compound, space group, system, functional, remark, result
NbRu3Ni2Al4, Amm2, "(010) surface, 6.3 Å film", DFT-PBEsol, -, electron work function 4.87 eV
PdNb6Ta5, Immm, "(001) face, 13.7 Å film", DFT (r2SCAN), -, N(E) within ~0.2 eV of EF 1.030 states/eV per atom
Al5CuTi4, P3m1, "point defect Cd(Al) (site 4 of 5), 1 in 20", hybrid DFT (HSE06), -, substitution energy 0.93 eV
AlLiP2S6, C2/c, "two-dimensional structure, 1 layer", DFT (r2SCAN), -, EA 3.40 eV
UNCl (uranium nitride chloride), P4/nmm, "(100) face, 3.8 Å film", DFT-PBEsol, -, surface energy per unit area 0.68 J/m2
Mo4WNb2, Fmm2, -, AM05, -, N(E) within ~0.4 eV of EF 0.582 states/eV per atom
Au2NiMg4, R-3m, "(10-10) face, 3.9 Å film", rMS-RPBEl, -, electron work function 3.42 eV
Zr2Hf3S8Te2, Cm, "two-dimensional structure, 2 layers", HSE12, -, VBM depth below vacuum 5.62 eV
RhCaP, P2_13, "point defect S(P), 1 in 8", DFT (r2SCAN), -, N(E) within ~0.4 eV of EF 0.296 states/eV per atom
GaMn8Ge3, Amm2, -, DFT-PBEsol, doubtful: the cell and its end members may not have kept one structure, enthalpy of mixing ΔH_mix from the I4/mmm end members Mn2Ge and Mn2Ga -0.905 meV atom⁻¹
MnBi2GeS6, R3, "neutral Mn-on-Bi antisite (site 2 of 2), 30-atom cell, from the pure elements", DFT (r2SCAN), "not the ground state; doubtful: the cells may differ in a second way, such as a distortion that only some of them made, so their differences needn't come from the stated change", formation enthalpy -0.93 eV
ZrPt2S6, C2/m, "sheet, 1 layer", vdW-DF3-opt2, -, VBM depth below vacuum 6.20 eV
Pd5Ni4, Immm, "Cu substituting for Ni, 8.33% Cu", DFT (r2SCAN), -, N(E) within ~0.4 eV of EF 0.894 states/eV per atom; spin polarization P close to the Fermi level -66.82 %; net spin magnetisation per cell 14.48 μB; maximum site-projected spin moment 1.038 μB
CsSbF4 (cesium tetrafluoroantimonate(III)), C2, "(100) face, 7.5 Å film", HSE03, -, computed energy band gap 5.43 eV
8H-silicon carbide, -, "point defect Cd(Si) (site 3 of 4), 12.5% Cd", DFT (r2SCAN), -, lattice constant a 3.085 angstrom; c-axis length 21.25 angstrom; average of the 4 shortest interatomic distances from the doping site 2.287 angstrom; ΔV_atom/V_atom 6.006 %
tetragonal Al, "I4/mmm, no. 139", "bismuth at a substitutional site, 1 in 36", rVV10, -, substitution energy 1.87 eV